DFT results

formula	space group	functional	theoretical bandgap [eV]
Cu2FeCd3O6	No. 12	r²SCAN	0.00